Calculated properties

[PBEsol] Mg2Pd5Au5 in C2/m, neutral Mg-on-Pd antisite (next to 6 Au, 2 Mg and 4 Pd), 36-atom cell: DOS within ~0.4 eV of EF = 0.354 states/eV per atom
[GAM] BiSb₂GaSe₆, neutral selenium antisite on the antimony site (Se_{Sb}) (6-fold site) in a sheet, 20-atom supercell, referenced to the pure elements (remark: doubtful: it includes the strain energy of another functional's geometry): formation enthalpy = 0.8 eV
[HSE06] tetragonal La₂SbTe₃ (1 0 0) surface in P4/nmm, no. 129, 6.6 Å slab (remark: doubtful: it includes the strain energy of another functional's geometry): surface energy γ = 0.8 J m⁻²
[SCAN+rVV10] rock-salt GaAs: DOS within ~0.4 eV of EF = 0.487 states/eV per atom